DFT results

| Crystal | Symmetry | Theory | Remark | Result | expt. |
|---|---|---|---|---|---|
| AlNb2C MAX phase | P6_3/mmc | vdW-DF-cx | the same as without the splitting, since it is a metal in vdW-DF-cx | highest zone-center phonon frequency with LO-TO splitting 649 cm⁻¹ | - |
| ZnWO4 (zinc tungsten oxide) | P2/c | PBE0 | - | highest zone-center phonon frequency with LO-TO splitting 929 cm⁻¹ | - |
| rock-salt muriate of potash | Fm-3m | r2SCAN meta-GGA | - | highest zone-center phonon frequency with LO-TO splitting 211 cm⁻¹; LO phonon frequency at Γ 211 cm⁻¹ | zone-centre LO phonon = 214 cm⁻¹ (infrared reflectivity oscillator fit) |
| LiF | Fm-3m | DFT (PBEsol) | - | highest zone-center phonon frequency with LO-TO splitting 638 cm⁻¹; LO phonon frequency at Γ 638 cm⁻¹ | zone-centre LO phonon = 637 cm⁻¹ |